At the PBEsol ΔSCF on r2SCAN+rVV10 geometries level, a C atom (in C6H19AlN3; bonded to 3 H and N; one of 6 alike) of reacted Al(NMe2)3 (turned into C6H19AlN3 (with H from the slab, on Hf and O)) on HfO2 (amorphous, 6.7 surface OH per nm²) (adsorption density 0.84 nm⁻²) (remark: not checked against measurements; one small patch, and a learned potential made the glass; other products may be lower) shows a C 1s XPS chemical shift from C bound to 3 H and one N in gas-phase Al[N(CH3)2]3 of -0.22 eV.

According to PBEsol ΔSCF on r2SCAN+rVV10 geometries, a C atom (in CO; bonded to O, and to C and Si of the surface) of reacted CO (turned into C2H3O (with CH3 from the slab, on Si)) on a-SiO2 capped with 2.1 trimethylsiloxy and 2.1 OH groups per nm² (adsorption density 0.69 nm⁻²) (remark: not checked against measurements; one small patch, and a learned potential made the glass; the surface is metastable, as it has a lower form; other products may be lower; less sure, as electrons probably drifted into a level that the hole pulls down) has a C 1s core-level shift (CLS) from the line of C bound to O in gas-phase CO of -4.81 eV.